{"formula": "intermetallic ZrTiIr", "sg": "P4/nmm, tetragonal", "xc": "r²SCAN", "volume [Å³/atom]": 17.3}